DFT results

Crystal & Space group & System & Functional & Remark & Result \\
\hline
pristine NiSi(010) in the Pnma setting with b as the smallest lattice parameter & - & surface Ni atom (bonded to 4 Si, and to S of the adsorbate; level with the adsorbate-free surface's top heavy atom) beside adsorbed atomic S, coverage 0.89 per nm² & r2SCAN on r2SCAN+rVV10 geometries & the thin slab distorts; the surface is metastable, as it has a lower form; a bond of the surface opens & ground-state q_Bader(Ni) -0.37 e; Q_Bader of Ni (final state, incl. core-hole charge) 0.00 e \\
vacant O site in amorphous In–Ga–Zn oxide (In:Ga:Zn = 5:1:6) & - & - & HSE06 (relaxed in HSE06) & a learned potential made the glass; not checked against measurements & σ of the lowest one-hop vacancy barrier over sites, charge +2 0.23 eV \\
a-Ta2O5 (4.7 OH/nm²) & - & reaction O-H* + Ru(EtCp)2 → O-Ru(EtCp)* + EtCpH (Ru(EtCp)2 = bis(ethylcyclopentadienyl)ruthenium) at a full inhibitor layer of acetylacetone (enol) (bound by Hacac + OH* → C5H7O2* + H2O; 3.1 per nm²), 1.27 nm² cell, gas at 10 Pa & transition-state theory on HSE06-D3(BJ)//r2SCAN+rVV10 & not checked against measurements; no saddle was found; one patch of a glass that a learned potential made; the products lie above the transition state; the slab has a lower form; with estimated vibrations & decadic logarithm of the reaction probability per incident molecule at 250 °C -19.0 \\
cubic LuRu & Pm-3m, cubic & r2SCAN structure & HSE06 + Boltzmann transport with a constant relaxation time & the same calculation in r2SCAN missed its lab check on Hall coefficients for a constant mean free path & ordinary low-field Hall coefficient R_H at 295 K (negative for electrons) 0.592 ×10⁻¹⁰ m³/C \\
CH2NH adsorbed on Si-terminated CoSi2(111) & - & - & r2SCAN+rVV10//rev-vdW-DF2 & the same calculation in rev-vdW-DF2 missed its lab check & adsorption energy E_ads (negative = bound) -1.90 eV; ΔE_form with CH4, NH3 and H2 gases as the energy reference 0.78 eV \\
triclinic HfZrO4 & P-1, triclinic & Mg-for-Hf substitution, an ordered alloy, with the pure elements as reservoirs & r2SCAN with HSE06 band edges & not checked against measurements & formation energy for E_F in the middle of the band gap 4.65 eV; preferred defect charge q with the electron chemical potential at mid-gap -2 e \\
bare NiAl(110) slab & - & reaction Hf(NMe2)4 → Hf(NMe2)3* + NMe2* (Hf(NMe2)4 = tetrakis(dimethylamido)hafnium) at a full inhibitor layer of aniline (bound by aniline → C6H6N* + ½ H2; 4.3 per nm²), less one molecule per cell,, 0.92 nm² cell, gas at 10 Pa & transition-state theory on optB88-vdW//r2SCAN+rVV10 & not checked against measurements; a structure isn't fully relaxed; a surface atom is drawn up, over an unknown barrier; crowded by its periodic images; from a constrained structure, not a true saddle; the final products' energy is unknown; with estimated vibrations & base-10 logarithm of the per-site net rate in s⁻¹ at 150 °C, assuming no competing reactions -26.2; base-10 logarithm of the per-site net rate in s⁻¹ at 250 °C, assuming no competing reactions -22.5; base-10 logarithm of the per-site net rate in s⁻¹ at 350 °C, assuming no competing reactions -19.9 \\
restructured amorphous Si3N4 with fluorine and NH & - & one impact of a neutral 25 eV Ar atom, incident along the normal, aimed at a point 0.1 Å from the highest Si atom, on a line that passes 0.69 Å from F 0.6 Å above the top and 0.10 Å from Si 0.8 Å below the top, slab at 0 K, depths below the host's highest atom, negative above it & r2SCAN molecular dynamics & one trajectory, not a mean; a learned potential made the glass & projectile KE after 1.2 fs 25.01 eV; projectile KE after 7.1 fs 24.86 eV; projectile KE after 13.1 fs 23.07 eV; projectile KE after 19.7 fs 13.94 eV; projectile KE after 29.1 fs 7.20 eV; projectile KE after 42.2 fs 3.38 eV \\
CH2OH adsorbed on Ru(0001) precovered with 1.9 (EtCp) per nm² & - & 1.59 nm² cell & optB88-vdW//rev-vdW-DF2 & the same calculation in rev-vdW-DF2 missed its lab check on clean surfaces & ΔE_form with CH4, H2O and H2 gases as the energy reference 0.96 eV \\
gaseous Co(EtCp) & - & name: (ethylcyclopentadienyl)cobalt & binary-encounter-Bethe (BEB) theory on Hartree-Fock orbitals with an ωB97M-V threshold & not checked against measurements; Hartree-Fock's electronic state may differ from DFT's & total electron ionization cross section at 8 eV 0.463 Å²; total electron ionization cross section at 10 eV 1.28 Å²; total electron ionization cross section at 12 eV 2.32 Å²; total electron ionization cross section at 15 eV 3.87 Å²; total electron ionization cross section at 20 eV 7.27 Å²; total electron ionization cross section at 30 eV 12.5 Å² \\
Al adatom on Al-terminated D513 Ni2Al3(0001) & - & ideal cut, lowest-energy termination & RPBE & the same calculation in r2SCAN missed its lab check on pure metals' adatoms; this ideal face wouldn't be stable in equilibrium & migration barrier 0.57 eV \\
bare Cu(111) & - & reaction Ru(tmm)(CO)3 → Ru(tmm)(CO)2* + CO* (Ru(tmm)(CO)3 = tricarbonyl(trimethylenemethane)ruthenium) at a full inhibitor layer of ethanethiol (bound by EtSH → C2H5S* + ½ H2; 6.1 per nm²), less one molecule per cell,, 1.48 nm² cell & r2SCAN+rVV10 & not checked against measurements; a surface atom is drawn up, over an unknown barrier & energy of the adsorbed products relative to the separated reactants 0.93 eV \\